DFT results

* AgSeO3 (P21/m), (001) in-plane biaxial strain of +3%: HSE06 V/N 13.3 Å^3/atom
* LaInZnSn (Pmmm): PET-OMAD-S (machine-learned potential) V/N 24.2 Å^3/atom
* InAl2N3 (P3m1), +3% [0001] uniaxial strain: PBEsol V/N 12.3 Å^3/atom
* Ir2CuZn (P4mm): OFR2 V/N 13.3 Å^3/atom
* Mg6Pd2Zn (P-3m1): r2SCAN+SOC V/N 17.8 Å^3/atom
* Sn2Bi2Te5 (Cm): PET-OMat-S (machine-learned potential) V/N 36.5 Å^3/atom
* Mg3ZnSi2O8 (Cm): PBEsol V/N 8.8 Å^3/atom
* Pt9Cd2In (P-3m1): PET-OMAD-S (machine-learned potential) V/N 15.8 Å^3/atom
* IBr3 (P-1), at 3 GPa: PET-OMAD-S+D3(BJ) (machine-learned potential) V/N 27.3 Å^3/atom
* CdHfSb (P4/nmm): PBEsol V/N 22.7 Å^3/atom
* La2AlGe (Amm2): r²SCAN V/N 28.1 Å^3/atom
* ZnTiO3 (Cmc21), -1.5% uniaxial strain along [010]: optB86b-vdW V/N 10.6 Å^3/atom